Computed values

When ZrGa (Pnma) is calculated with DFT-PBEsol, the density of electronic states g(E) within roughly 0.2 eV on either side of the Fermi level is 0.559 states/eV per atom.
We ran DFT (LDA) on CdCuO2 (P4/mmm) (remark: doubtful) and found that its density of electronic states g(E) within roughly 0.2 eV on either side of the Fermi level is 0.199 states/eV per atom.
We ran DFT (LDA) on TaWRh3Cu (R3m) (at the lattice parameters of TaWCo3Cu) and found that its density of electronic states g(E) within roughly 0.2 eV on either side of the Fermi level is 0.870 states/eV per atom.
We ran DFT-PBE on CuAuSn8 (C222) and found that its density of electronic states g(E) within roughly 0.2 eV on either side of the Fermi level is 0.482 states/eV per atom.
We ran DFT-r2SCAN on PtNiSi (P63/mmc) and found that its density of electronic states g(E) within roughly 0.2 eV on either side of the Fermi level is 0.514 states/eV per atom.
When MnP4 (I4/mmm) (started as Immm) is calculated with DFT-PBE (remark: not the ground state), the density of electronic states g(E) within roughly 0.2 eV on either side of the Fermi level is 0.501 states/eV per atom, the spin polarization ratio near the Fermi energy is -8.19 % and the maximum local spin moment is 1.592 μB.
When ordered ReS0.5Se1.5 (P3m1) (at the lattice parameters of W2SSe3) is calculated with DFT-PBE, the density of electronic states g(E) within roughly 0.2 eV on either side of the Fermi level is 0.813 states/eV per atom.
As measured, TiAl3 (tI8, I4/mmm) has a shear modulus of 93 GPa (polycrystal, average of single-crystal constants). As measured, TiAl3 (I4/mmm) has a Young's modulus of 215 GPa. When cubic titanium trialuminide is calculated with DFT-PBEsol, the density of electronic states g(E) within roughly 0.2 eV on either side of the Fermi level is 0.583 states/eV per atom, the GH is 74.34 GPa, the isotropic Young's modulus in the Voigt–Reuss–Hill (VRH) scheme is 182.8 GPa, the C11 is 196.7 GPa, the C12 is 70.78 GPa and the C44 is 83.08 GPa.
We ran DFT-r2SCAN on NiB (Pm-3m) and found that its density of electronic states g(E) within roughly 0.2 eV on either side of the Fermi level is 0.403 states/eV per atom.
When PtPdGeSi (Pm) (under uniaxial strain of -1% in the [100] direction) is calculated with DFT-PBEsol, the density of electronic states g(E) within roughly 0.2 eV on either side of the Fermi level is 0.249 states/eV per atom, the strain energy is 0.790 meV per atom and the σ (uniaxial, tension positive) is -1.645 GPa.
When Fe3Co2Pt (P-3m1) is calculated with DFT (LDA), the density of electronic states g(E) within roughly 0.2 eV on either side of the Fermi level is 1.173 states/eV per atom, the spin polarization ratio near the Fermi energy is -39.64 % and the maximum local spin moment is 2.502 μB.
We ran DFT-PBEsol on TaInSe2 (P-6m2) (sheared by +3% between the [0001] and [1-100] axes) and found that its density of electronic states g(E) within roughly 0.2 eV on either side of the Fermi level is 0.367 states/eV per atom, its average Fermi velocity is 4.885 10⁵ m/s, its strain energy is 0.511 meV per atom and its shearing stress is 0.220 GPa.